DFT results

r2SCAN run on TaZn2Al in P4/mmm finished: formation energy = -0.21 eV per atom
r2SCAN run on HfRu6Ga5 in Cmmm finished: formation energy = -0.46 eV per atom
r²SCAN+rVV10 run on C12H13ClN2OS in P-1 finished: formation energy = -0.13 eV per atom
r²SCAN+rVV10 run on Na2CeSbSe4 in P2/m finished: formation energy = -1.33 eV per atom
r2SCAN run on Na3Gd2(BO3)3 in Amm2 finished: formation energy = -2.85 eV per atom
r2SCAN run on Sr2IrCu3Ga4 in P-4m2 finished: formation energy = -0.39 eV per atom
r²SCAN+rVV10 run on Ba2MgSnSe5 in Cmc21 finished: formation energy = -1.54 eV per atom
r2SCAN run on ZnAlGe2As4 in Fmm2 finished: formation energy = -0.20 eV per atom
r²SCAN+rVV10 run on Ca3Cu2 in Cmc21 finished: formation energy = -0.07 eV per atom
r2SCAN run on Ni4CuZn7 in P-1 finished: formation energy = -0.15 eV per atom
r2SCAN run on Hf2TiRu3 in P4/mmm finished: formation energy = -0.83 eV per atom
r2SCAN run on YCuAu in Cmcm finished: formation energy = -0.58 eV per atom